Calculated properties

2H-CuCrO$_{2}$ by r2SCAN+U, with faces that a learned potential relaxed and DFT didn't => E$_{f}$ (5 nm NP, from slabs relaxed by MLIP, not DFT) -1.615 eV per atom
spinel AlV$_{2}$O$_{4}$ [Fd-3m], face: (0 0 1) by r2SCAN, with faces that a learned potential relaxed and DFT didn't => E$_{f}$ (5 nm NP, from slabs relaxed by MLIP, not DFT) -2.668 eV per atom
Pr$_{6}$GeN$_{4}$ [Cmcm] by r2SCAN, with faces that a learned potential relaxed and DFT didn't => E$_{f}$ (5 nm NP, from slabs relaxed by MLIP, not DFT) -1.090 eV per atom
barium bismuth indium selenide Ba$_{2}$BiInSe$_{5}$ [Cmc2$_{1}$] by r2SCAN+rVV10, with faces that a learned potential relaxed and DFT didn't => E$_{f}$ (5 nm NP, from slabs relaxed by MLIP, not DFT) -1.304 eV per atom
Rh$_{4}$Zn$_{3}$Al intermetallic [P4/mmm] by r2SCAN, with faces that a learned potential relaxed and DFT didn't => E$_{f}$ (5 nm NP, from slabs relaxed by MLIP, not DFT) -0.404 eV per atom
zinc beryllium telluride Zn$_{3}$BeTe$_{4}$ [P-43m], face: (1 1 1) by r2SCAN+rVV10, with faces that a learned potential relaxed and DFT didn't => E$_{f}$ (5 nm NP, from slabs relaxed by MLIP, not DFT) -0.402 eV per atom
gallium bismuth antimonide Ga$_{2}$BiSb [I-42d], face: (0 0 1) by r2SCAN+rVV10, with faces that a learned potential relaxed and DFT didn't => E$_{f}$ (5 nm NP, from slabs relaxed by MLIP, not DFT) 0.047 eV per atom
silver gold indium telluride AgAu$_{3}$In$_{4}$Te$_{8}$ [P1] by r2SCAN+rVV10, with faces that a learned potential relaxed and DFT didn't => E$_{f}$ (5 nm NP, from slabs relaxed by MLIP, not DFT) -0.164 eV per atom